Formula, Symmetry, Method, Result
orthorhombic As4ClCuS3, Pbcm, r²SCAN+rVV10, abs(C_Q) for Cl 15.4 MHz; highest nuclear quadrupole resonance frequency of chlorine 7.78 MHz
rhombohedral CoFe4MgO8, R3m, r²SCAN+U, abs(C_Q) for Co 1.09 MHz; highest nuclear quadrupole resonance frequency of cobalt 0.234 MHz
monoclinic GaGePt6Sr2, C2/m, r2SCAN, abs(C_Q) for Ga 47.6 MHz; highest nuclear quadrupole resonance frequency of gallium 23.9 MHz; principal component of the electric field gradient at the germanium site -9.86 ×10²¹ V/m²; germanium electric field gradient (EFG) asymmetry parameter 0.00; abs(C_Q) for Ge 46.7 MHz; highest nuclear quadrupole resonance frequency of germanium 7.79 MHz
monoclinic BaCr3La3O12Ti, P2/c, r²SCAN+U, abs(C_Q) for Ti 19.4 MHz; highest nuclear quadrupole resonance frequency of titanium 4.10 MHz
orthorhombic Fr2InLiSb2, Ibam, r²SCAN+rVV10, abs(C_Q) for Sb 275 MHz; highest nuclear quadrupole resonance frequency of antimony 82.5 MHz
trigonal Br6MgNpRb, P-31c, r²SCAN+U, abs(C_Q) for Mg 0.626 MHz; highest nuclear quadrupole resonance frequency of magnesium 0.184 MHz; principal component of the electric field gradient at the bromine site -10.1 ×10²¹ V/m²; bromine electric field gradient (EFG) asymmetry parameter 0.41; abs(C_Q) for Br 75.0 MHz; highest nuclear quadrupole resonance frequency of bromine 38.6 MHz
melilite-type Be2GeLa2O7, -, r2SCAN, abs(C_Q) for Be 0.606 MHz; highest nuclear quadrupole resonance frequency of beryllium 0.320 MHz; principal component of the electric field gradient at the germanium site 3.04 ×10²¹ V/m²; germanium electric field gradient (EFG) asymmetry parameter 0.00; abs(C_Q) for Ge 14.4 MHz; highest nuclear quadrupole resonance frequency of germanium 2.40 MHz
orthorhombic AlCuGaV, Pmmm, r2SCAN, abs(C_Q) for Cu 23.5 MHz; highest nuclear quadrupole resonance frequency of copper 11.9 MHz; principal component of the electric field gradient at the gallium site 7.07 ×10²¹ V/m²; gallium electric field gradient (EFG) asymmetry parameter 0.08; abs(C_Q) for Ga 29.2 MHz; highest nuclear quadrupole resonance frequency of gallium 14.6 MHz
rhombohedral LiO6TaTe, R3, r2SCAN, abs(C_Q) for Ta 7.71 MHz; highest nuclear quadrupole resonance frequency of tantalum 1.65 MHz; principal component of the electric field gradient at the tellurium site -1.56 ×10²¹ V/m²; tellurium electric field gradient (EFG) asymmetry parameter 0.00
rhombohedral Hf4N8NbSc3, R-3m, r2SCAN, abs(C_Q) for Nb 5.28 MHz; highest nuclear quadrupole resonance frequency of niobium 0.880 MHz
C12H20N6O8S2Zn, C2/m, r²SCAN+rVV10, abs(C_Q) for S 35.6 MHz; highest nuclear quadrupole resonance frequency of sulfur 17.8 MHz
monoclinic B2F8Sr, C2/m, r2SCAN, abs(C_Q) for B 0.084 MHz; highest nuclear quadrupole resonance frequency of boron 0.048 MHz